DFT results

LAK gives H on O's site in a stack of amorphous Al2O3 between Ru(0001) electrodes (8.1 Å from the electrode's outer plane at interface 1, in the amorphous Al2O3, at a site bonded to 3 Al, 10.5×10¹³ per cm²) (remark: one site in one model; includes another atom's leaving its site) a Bader charge transfer from defect to electrode, in electrons gained by the electrode of 0.70 and a Bader charge of the H atom of -0.81 e.